At the HSE06 ΔSCF level, an N atom (bonded to 2 Si at 1.62 to 1.63 Å with an angle of 127°; 0.0 Å from the defect's centre; 5.1 Å into the amorphous Si3N4 from the interface) at an N dangling bond (backed by two Si) (charge -1; 5.1 Å into the amorphous Si3N4 from the interface) in a stack of SiO2 on the Si3N4 substrate in model 2 (remark: atoms' shifts narrowly missed their lab check; one small model of the interface) shows a core-level N 1s binding-energy shift (relative to the same atom without the defect) of -2.95 eV.

According to PBEsol ΔSCF on r2SCAN+rVV10 geometries, an N atom (bonded to 2 C and Si, and to Ru of the surface) of intact adsorbed SiMe3(NMe2) on bare Ru(0001) (coverage 0.99 per nm²) (remark: not checked against measurements) has a core-level N 1s binding-energy shift (relative to N bonded to 2 C and Si in gaseous SiMe3(NMe2), after adding the adsorbate-free surface's work function) of 0.72 eV.

According to PBEsol ΔSCF on r2SCAN geometries, a vacancy of Al next to a vacancy of N in wurtzite AlN in P63mc (charge -2, atom: N with 3 Al at 1.78 to 1.80 Å, 2.1 Å from the defect) (remark: such values missed their lab check) has a core-level N 1s binding-energy shift (relative to the perfect crystal) of -2.50 eV.

At the r2SCAN ΔSCF on r2SCAN+rVV10 geometries level, an N atom (in C4H13MoN2; bonded to 2 C and Mo; N-C 1.45 to 1.46 Å, N-Mo 1.89 Å) of the adsorbed product of the step O-Mo(NMe2)3* → O-MoH(NMe2)2* + MeN=CH2 (earlier: Mo(NMe2)4 binds at O-H and loses NMe2 as HNMe2) on (101) surface of α-cristobalite SiO2 with a single-silanol density of 4.9 nm⁻² (coverage 0.61 × 10¹⁴ cm⁻²) (remark: not checked against measurements; not fully relaxed in its magnetic state; the product may have lower forms) shows a core-level N 1s binding-energy shift (relative to N bonded to 2 C and Mo in gaseous Mo(NMe2)4) of 1.47 eV, an initial-state part of the N 1s shift (relative to N bonded to 2 C and Mo in gaseous Mo(NMe2)4) of 2.03 eV and a final-state (screening) part of the N 1s shift (relative to N bonded to 2 C and Mo in gaseous Mo(NMe2)4) of -0.56 eV.

According to PBEsol ΔSCF on r2SCAN geometries, arsenic at the gallium position in GaN (charge 0, atom: N with 1 As at 1.93 Å and 3 Ga at 1.96 to 2.00 Å, 1.9 Å from the defect) (remark: such values missed their lab check) has a core-level N 1s binding-energy shift (relative to the perfect crystal) of 0.39 eV.

At the HSE06 ΔSCF on r2SCAN+rVV10 geometries level, an N atom (in C6H19N2Si, which has no bond to the surface; bonded to 2 C and Si) of reacted SiMe2(NMe2)2 (turned into C6H19N2Si (with H from the slab, with no bond to the surface)) on hydroxylated anatase TiO2(001), with 4.7 terminal OH per nm² (coverage 0.78 per nm²) (remark: not checked against measurements; the real surface's full reconstruction is left out; other products may be lower) shows a core-level N 1s binding-energy shift (relative to N bonded to 2 C and Si in gaseous SiMe2(NMe2)2) of 1.06 eV.

According to HSE06 ΔSCF on r2SCAN+rVV10 geometries, an N atom (bonded to 2 C) of intact adsorbed 1,2,4-triazole on amorphous Al2O3 with a surface OH density of 7.2 nm⁻² (coverage 0.90 × 10¹⁴ cm⁻²) (remark: not checked against measurements; one small patch, and a learned potential made the glass; the surface is metastable, as it has a lower form) has a core-level N 1s binding-energy shift (relative to N bonded to 2 C in gaseous triazole) of -0.11 eV.

According to RPBE ΔSCF on r2SCAN+rVV10 geometries, an N atom (bonded to 2 H and C, and to Cu of the surface; one of 2 alike) of intact adsorbed ethylenediamine on pristine Cu(111) (coverage 1.14 × 10¹⁴ cm⁻²) (remark: not checked against measurements) has a core-level N 1s binding-energy shift (relative to N bonded to 2 H and C in gaseous ethylenediamine, 1.47 Å from its heavy neighbour, after adding the adsorbate-free surface's work function) of -0.38 eV.

According to HSE06 ΔSCF on r2SCAN+rVV10 geometries, an N atom (in C8H25N4Sn; bonded to 2 C and Sn, and to Hf of the surface; one of 2 alike) of reacted Sn(NMe2)4 (turned into C8H25N4Sn (with H from the slab, on Hf and O)) on surface-hydroxylated m-HfO2(-111) (2.3 OH_t and 2.3 OH_br per nm²) (coverage 0.76 × 10¹⁴ cm⁻²) (remark: not checked against measurements; other products may be lower) has a core-level N 1s binding-energy shift (relative to N bonded to 2 C and Sn in gaseous Sn(NMe2)4) of 0.02 eV.

At the r2SCAN ΔSCF on r2SCAN+rVV10 geometries level, an N atom (in H3N2; bonded to H and N, and to 2 Ir of the surface) of the adsorbed product of the step N2H4 → NHNH2* + H* (N2H4 dissociates at a bond to H) on pristine Ir(111) (coverage 0.98 × 10¹⁴ cm⁻²) (remark: not checked against measurements; the product may have lower forms) shows a core-level N 1s binding-energy shift (relative to N bonded to 2 H and N in gaseous N2H4, after adding the adsorbate-free surface's work function) of -0.75 eV, an initial-state part of the N 1s shift (relative to N bonded to 2 H and N in gaseous N2H4, after adding the adsorbate-free surface's work function) of 3.69 eV and a final-state (screening) part of the N 1s shift (relative to N bonded to 2 H and N in gaseous N2H4, after adding the adsorbate-free surface's work function) of -4.44 eV.

At the HSE06 ΔSCF on r2SCAN+rVV10 geometries level, an N atom (bonded to 2 C and Si, and to Si of the surface; one of 2 alike) of intact adsorbed SiH(NMe2)3 on clean Si(100)-p(2×2) surface with asymmetric dimers (coverage 0.85 × 10¹⁴ cm⁻²) (remark: not checked against measurements; at best metastable, as a reacted form is lower) shows a core-level N 1s binding-energy shift (relative to N bonded to 2 C and Si in gaseous SiH(NMe2)3) of 2.20 eV.

At the PBEsol ΔSCF on r2SCAN geometries level, lead at the silicon position in beta-Si3N4 (charge 0, atom: N with 2 Si at 1.69 Å and 1 Pb at 2.06 Å, 2.1 Å from the defect) (remark: such values missed their lab check) shows a core-level N 1s binding-energy shift (relative to the same site in the perfect crystal) of -0.57 eV and a core-level N 1s binding-energy shift (relative to the mean over N's sites in the perfect crystal) of -0.47 eV.

According to PBEsol ΔSCF on r2SCAN geometries, nitrogen at the oxygen position adjacent to tin at the indium position in InGaZnO4 in P2/m (Ga and Zn ordered in rows, charge 0, on the O site with 1 Ga at 1.94 Å and 3 In at 2.21 to 2.23 Å and the In site with 6 O at 2.17 to 2.23 Å, atom: N with 1 Ga at 1.92 Å, 1 Sn at 2.09 Å and 2 In at 2.17 to 2.18 Å, part of the defect) (remark: such values missed their lab check) has a core-level N 1s binding-energy shift (relative to N on O's site at charge -1) of 0.45 eV.

According to PBEsol ΔSCF on r2SCAN+rVV10 geometries, an N atom (in C2H6N; bonded to 2 C, and to 2 W of the surface) of the adsorbed product of the step SiMe3* → SiMe2* + Me* (earlier: SiMe3(NMe2) dissociates at its bond to NMe2) on bare W(110) (coverage 0.88 per nm²) (remark: not checked against measurements; the product may have lower forms) has a core-level N 1s binding-energy shift (relative to N bonded to 2 C and Si in gaseous SiMe3(NMe2), after adding the adsorbate-free surface's work function) of -0.15 eV.

According to r2SCAN ΔSCF on r2SCAN+rVV10 geometries, an N atom (bonded to 2 Si and 2 Ni of the surface) of reacted NF3 (split into N (on Ni and Si) and 3 × F (on Si)) on bare NiSi(010), in the setting Pnma, whose b is the shortest axis (coverage 0.89 per nm²) (remark: not checked against measurements; the thin slab distorts; the surface is metastable, as it has a lower form; other products may be lower) has a core-level N 1s binding-energy shift (relative to N bonded to 3 F in gaseous NF3, after adding the adsorbate-free surface's work function) of -12.70 eV, an initial-state part of the N 1s shift (relative to N bonded to 3 F in gaseous NF3, after adding the adsorbate-free surface's work function) of -7.33 eV and a final-state (screening) part of the N 1s shift (relative to N bonded to 3 F in gaseous NF3, after adding the adsorbate-free surface's work function) of -5.37 eV.

According to HSE06 ΔSCF, an N atom (bonded to 3 Si at 1.72 to 1.76 Å; 1.5 Å into the amorphous Si3N4 from the interface at the N face (000-1) of GaN) in a stack of Si3N4 on the polar planes of GaN (remark: atoms' shifts narrowly missed their lab check; one small model of the interface; includes this model's interface dipole) has a core-level N 1s binding-energy shift (relative to the mean line inside the GaN) of 0.15 eV.

At the HSE06 ΔSCF level, an N atom (bonded to 2 Si at 1.63 to 1.64 Å with an angle of 144°; 2.7 Å into the amorphous Si3N4 from the interface) in a stack of Si3N4/Si(111) (remark: atoms' shifts narrowly missed their lab check; one small model of the interface) shows a core-level N 1s binding-energy shift (relative to the mean line inside the amorphous Si3N4) of -2.31 eV.

According to PBEsol ΔSCF on HSE06 geometries, an N atom (bonded to 3 Ga at 1.86 to 1.87 Å; 5.6 Å from the defect's centre; 0.8 Å into the Al0.25Ga0.75N from the interface at the N face (000-1) of Al0.25Ga0.75N) at an N vacancy (charge -1; 1.4 Å into the amorphous Si3N4 from the interface at the N face (000-1) of Al0.25Ga0.75N) in a stack of Si3N4 on the polar faces of Al0.25Ga0.75N (remark: atoms' shifts narrowly missed their lab check; one small model of the interface; not converged with the cell's size) has a core-level N 1s binding-energy shift (relative to the mean line inside the Al0.25Ga0.75N without the defect) of -1.05 eV and an initial-state part of the N 1s shift (relative to the mean line inside the Al0.25Ga0.75N without the defect) of -0.92 eV.

At the PBEsol ΔSCF on r2SCAN geometries level, magnesium at the boron position in h-BN (at the measured lattice, charge -1, atom: N with 2 B at 1.39 Å and 1 Mg at 1.88 Å, 1.7 Å from the defect) (remark: such values missed their lab check) shows a core-level N 1s binding-energy shift (relative to the perfect crystal) of -3.21 eV.